Computed values

| Compound | Space group | Case | Functional | Result |
|---|---|---|---|---|
| CHfZr | P3m1, #156 | - | v2-sregTM | mean density of states in a window of roughly ±0.2 eV centred on E$_F$ 0.675 states/eV per atom; avg. Fermi velocity v$_F$ 3.086 10⁵ m/s |
| CoNi$_3$Si$_4$Zr$_2$ | P-4m2, #115 | neutral missing nickel atom (4-fold site), cell size N$_{atoms}$ = 40 | DFT-PBEsol | average outward displacement of the defect's nearest neighbors -0.245 Å; maximum displacement of a host atom from its unrelaxed position 0.247 Å |